Computed values

r²SCAN ΔSCF run on Si-I, (Se_Si + Fᵢ) complex, charge +1, atom: Se with 6 Si at 2.40 to 3.04 Å and 1 F at 2.49 Å, part of the defect (remark: such values missed their lab check, which had only other elements; one k-point can split like atoms by about 0.3 eV) finished: initial-state part of the Se 3d shift (relative to Se on Si's site at charge 0) = -0.08 eV
PBEsol ΔSCF on HSE06+D3(BJ) geometries run on a-HfO₂/ML-WSe₂, Se atom (bonded to 3 W at 2.50 to 2.55 Å; 3.1 Å from the defect's centre; 1.7 Å into the monolayer WSe2 from the interface) at a Se vacancy (charge -1; spin moment 1 μB; 1.6 Å into the monolayer WSe2 from the interface) in a stack (remark: atoms' shifts narrowly missed their lab check; one small model of the interface) finished: initial-state part of the Se 3d shift (relative to the mean line inside the monolayer WSe2 without the defect) = -0.31 eV, final-state (screening) part of the Se 3d shift (relative to the mean line inside the monolayer WSe2 without the defect) = -0.01 eV